DFT results

cubic perovskite CsHgCl3, +1.5% uniaxial strain along [110]; PBE; calculated bandgap 0.00 eV